Calculated properties

Pd4PtAu4 (No. 139) was studied in DFT-r2SCAN, where its L* equals 83, its a* equals 1, its CIE 1976 b* coordinate equals 6 and its C* (CIELAB color) equals 6.

Within DFT-r2SCAN, Nb10Ge7 (No. 162) is found to have a L* of 77, an a* of 1, a CIE 1976 b* coordinate of 3 and a C* (CIELAB color) of 4.

ScMg2Rh5P2 (No. 127) was studied in DFT-r2SCAN, where its L* equals 73, its a* equals 5, its CIE 1976 b* coordinate equals 3 and its C* (CIELAB color) equals 6.

Within DFT-r2SCAN, CaAgSn2S4 (No. 10) is found to have a L* of 61, an a* of 2, a CIE 1976 b* coordinate of 2 and a C* (CIELAB color) of 3.

Within DFT-r2SCAN, BaCaPdSi3 (No. 69) is found to have a L* of 67, an a* of 6, a CIE 1976 b* coordinate of 0.00 and a C* (CIELAB color) of 6.

Zr4NiBi2 (No. 140) was studied in DFT-r2SCAN, where its L* equals 74, its a* equals 0.00, its CIE 1976 b* coordinate equals 4 and its C* (CIELAB color) equals 4.

Y7Pt2S2 (Imm2) was studied in DFT-r2SCAN, where its L* equals 72, its a* equals -1, its CIE 1976 b* coordinate equals 11 and its C* (CIELAB color) equals 11.

MgIr6Si4 (No. 187) was studied in DFT-r2SCAN, where its L* equals 75, its a* equals -1, its CIE 1976 b* coordinate equals 4 and its C* (CIELAB color) equals 4.

Sr2PdAl4Si3 (No. 115) was studied in DFT-r2SCAN, where its L* equals 76, its a* equals 6, its CIE 1976 b* coordinate equals -4 and its C* (CIELAB color) equals 7.

Within DFT-r2SCAN, RhPt3Si4 (Pm) is found to have a L* of 71, an a* of 1, a CIE 1976 b* coordinate of -3 and a C* (CIELAB color) of 3.

Ir2CuZn3 (No. 65) was studied in DFT-r2SCAN, where its L* equals 79, its a* equals 0.00, its CIE 1976 b* coordinate equals 4 and its C* (CIELAB color) equals 4.

Ag5BiSe5 (No. 12) was studied in DFT-r2SCAN, where its L* equals 68, its a* equals 0.00, its CIE 1976 b* coordinate equals -1 and its C* (CIELAB color) equals 1.

Within DFT-r2SCAN, Tm6Cu16Al7 (No. 225) is found to have a L* of 81, an a* of 3, a CIE 1976 b* coordinate of 6 and a C* (CIELAB color) of 7.

Within DFT-r2SCAN, HfBi (P213) is found to have a L* of 75, an a* of 0.00, a CIE 1976 b* coordinate of -1 and a C* (CIELAB color) of 1.

Hf3Zr4TiN8 (R-3m) was studied in DFT-r2SCAN, where its L* equals 95, its a* equals -3, its CIE 1976 b* coordinate equals 11 and its C* (CIELAB color) equals 11.

Within DFT-r2SCAN, SrCaMg2Ag4 (No. 166) is found to have a L* of 89, an a* of 0.00, a CIE 1976 b* coordinate of 2 and a C* (CIELAB color) of 2.